Computed values

Within r²SCAN, Sr6GaN5 (space group P6_3/mcm) (calculated at 300 K) is found to have a lattice thermal conductivity of 3.4 W/(m K), an isotopically pure lattice thermal conductivity of 3.4 W/(m K), a lattice thermal conductivity in 100 nm grains of 2.5 W/(m K), a lattice thermal diffusivity of 1.9 mm²/s, an isochoric heat capacity of 1.75 MJ/(m³ K) and a heat capacity weighted anharmonic linewidth percent of frequency of 2.9. Within r²SCAN, BaP10 (space group Cmc2_1) (calculated at 300 K) is found to have a lattice thermal conductivity (a) of 4.7 W/(m K), a lattice thermal conductivity (b) of 0.76 W/(m K) and a lattice thermal conductivity (c) of 1.8 W/(m K). Mg3ZnO4 (space group P4/mmm) (calculated at 600 K) was studied in r²SCAN, where its lattice thermal conductivity (a) equals 10 W/(m K), its lattice thermal conductivity (b) equals 10 W/(m K) and its lattice thermal conductivity (c) equals 7.4 W/(m K). GaCrV3Se8 (space group R3m) (calculated at 300 K) was studied in r²SCAN, where its lattice thermal conductivity equals 5.9 W/(m K), its isotopically pure lattice thermal conductivity equals 6.0 W/(m K), its lattice thermal conductivity in 100 nm grains equals 2.9 W/(m K), its lattice thermal diffusivity equals 3.2 mm²/s, its isochoric heat capacity equals 1.82 MJ/(m³ K) and its heat capacity weighted anharmonic linewidth percent of frequency equals 1.1.